formula	space group	case	theory	distance from Th to its farthest first-shell neighbor [Å]	mean lateral strain ε_lat [%]
Ca₂ThS₄ (calcium thorium sulfide)	Cmmm	under uniaxial strain of -4.5% in the [001] direction	DFT-r2SCAN	2.791	1.235